{"compound": "clean TiN(100)", "system": "reaction [C2H5S]* + Ru(tmm)(CO)3 → [C2H5S]Ru(tmm)(CO)2* + CO (Ru(tmm)(CO)3 = tricarbonyl(trimethylenemethane)ruthenium) at a full inhibitor layer of diethyl disulfide (bound by Et2S2 → 2 C2H5S*; 2.8 per nm²), 1.78 nm² surface unit cell, gas-phase pressure of 10 Pa", "method": "transition-state theory on optB88-vdW//r2SCAN+rVV10", "remark": "not checked against measurements; a higher saddle may lie on the way; from a constrained structure, not a true saddle; with estimated vibrations", "log10 of the reaction probability at 250 °C": -25.6}
{"compound": "β-Si3N4(0001) with 6.0 OH and 6.0 NH per nm², carrying the product of O-H* + Mo(C6H6)2 → O-Mo(C6H6)(C6H6·H)*", "system": "reaction Mo(C6H6)(C6H6·H)* + H2 → MoH(C6H6)(C6H6·H)* + H* (with that H on an atom that held the fragment), 1.50 nm² cell", "method": "r2SCAN+rVV10", "remark": "a product has no bond to the surface, and might desorb; other bonds change too; the slab has a lower form", "d(H–O) of the new bond in the product [Å]": 0.99, "d(Mo–H) of the new bond in the product [Å]": 1.72}
{"compound": "monoclinic HfO2(001) after amination to coverages of 3.8 nm⁻² bridging NH2 and 3.8 nm⁻² bridging OH", "system": "MoO2Cl2 adsorbed on a full inhibitor layer of aniline (bound by aniline + NH2* → C6H6N* + NH3; 3.8 per nm²), less one molecule per cell,, 1.06 nm² surface unit cell, gas-phase pressure of 10 Pa", "method": "transition-state theory on r2SCAN+rVV10", "remark": "not checked against measurements; the slab has a lower form; with estimated vibrations", "log10 of the equilibrium fractional coverage by the intact molecule at 400 °C, ignoring reactions": -2.8}
{"compound": "amorphous MoO3 with 4.1 × 10¹⁴ OH/cm² (model of Mo native oxide)", "system": "tetrakis(dimethylamido)hafnium adsorbed on a full inhibitor layer of pyridine (bound by pyridine → C5H4N* + H*; 2.0 per nm²), less one molecule per cell,, 1.46 nm² supercell", "method": "r2SCAN+rVV10", "remark": "one patch of a glass that a learned potential made", "minimum Hf(molecule)–O(surface) distance [Å]": 2.26, "z-position of the precursor Hf relative to the top heavy atom of the undisturbed layer [Å]": 0.4, "Bader net charge of the adsorbate [e]": 0.15}